Calculated properties

1. boron phosphide (space group P-6m2): r²SCAN+rVV10 lowest optical-branch frequency at the BZ center (negative for an imaginary mode) 42.44 cm-1
2. TaNb2PO10 (space group P4mm), on the lattice of TaNb2VO10: GGA-PBEsol hole effective mass mh* harmonically averaged over directions 1.583 m_e
3. MnPtSb (space group P4₂/mmc): DFT-LDA net magnetic moment μ 1.44 Bohr magnetons per atom; vs experiment: MnPtSb (C1b, F-43m): saturation moment per atom 1.38 μB
4. Pb₆S₅Se (space group C2/m), +1.5% biaxial strain in the (100) plane: GGA-PBEsol volume per atom 26.6 Å3/atom
5. CaZnCl₄, 2D sheet: GGA-PBE electron affinity 3.85 eV
6. InGa₂P₃ (space group P3m1): PBE+D3(BJ) calculated electronic band gap 1.01 eV
7. alpha-BeCl2 (space group Ibam), +2% biaxial strain in the (100) plane, other dimensions held: GLLB-SC hole effective mass mh* harmonically averaged over directions 3.146 m_e
8. Ta2NbCN2 (space group Pm): r²SCAN density of states within about 0.2 eV of the Fermi energy 0.208 states/eV per atom